Simulation summary

Formula, Case, Functional, Remark, Result
amorphous InGaZnO4, "H atom (neighbours Ga at 1.56 Å (which has 4 O); nearest O at 2.82 and 2.83 Å) at an O vacancy holding one H (charge 0; as H on metal; the missing O was bonded to 2 Ga and 1 Zn; nearest metals Ga at 1.9 Å, Zn at 2.5 Å, Ga at 2.9 Å, Ga at 3.0 Å and In at 3.6 Å)", r2SCAN, a learned potential made the glass; this form is never the stable one in HSE06, net s spin on the atom (in its PAW sphere) 0.001 electrons
amorphous SiO2 with 4.1 OH groups/nm², "Hf atom (in C12H14Hf; bonded to 10 C, and to 2 O of the surface) of the adsorbed product of the step O-H* + O-Hf(MeCp)2(OMe)* → (O)2Hf(MeCp)2* + MeOH (earlier: Hf(MeCp)2Me(OMe) binds at O-H and loses Me as CH4), 0.69 nm⁻² coverage", PBEsol ΔSCF on r²SCAN+rVV10 geometries, "not checked against measurements; one small patch, and a learned potential made the glass; the surface is metastable, as it has a lower form; the product may have lower forms; less sure for a transition metal in a compound", core-level Hf 4f7/2 binding-energy shift (relative to Hf bonded to O and 11 C in gaseous Hf(MeCp)2Me(OMe)) 1.05 eV